Formula	Theory	Remark	Standard deviation over sites beside voids of the lowest single-hop barrier (charge 0, H2 moves to another place) [eV]	Standard deviation over sites beside voids of the lowest single-hop barrier (charge 0, from H2 to one H on metal and a hydroxyl) [eV]
molecular H2 interstitial defect in a-InGaZnO4 cooled at a rate of 270 K ps⁻¹	HSE06 (relaxed in HSE06)	a learned potential made the glass; not checked against measurements	0.49	0.15